DFT results

* otherwise clean GaN(10-10), reaction CH3* → CH2* + H* (decomposition of an adsorbed fragment; the group's H moves to a surface N atom that is three or more bonds from its site, and its C atom bonds to a surface Ga atom that is two bonds from its site) at two bonded surface atoms (Ga-CH3 and N-H), 1.32 nm² cell: transition-state theory on HSE06-D3(BJ)//r²SCAN+rVV10 (remark: r2SCAN+rVV10 missed its lab check on barriers) log10[k(700 °C)/s⁻¹] 0.7, log10[k(900 °C)/s⁻¹] 2.7, log10[k(1100 °C)/s⁻¹] 4.1